According to PET-MAD-S 1.6 (machine-learned potential), Ga3 Pd1 Sn2 Zn3 (space group P-62m) (remark: doubtful: it relaxed to a cell whose proportions differ from the given one's by over 8%) has a heat of formation of 0.00 eV atom⁻¹.
At the DFT-r2SCAN level, Al2 W1 Zn1 (space group I4/mmm) shows a heat of formation of -0.16 eV atom⁻¹.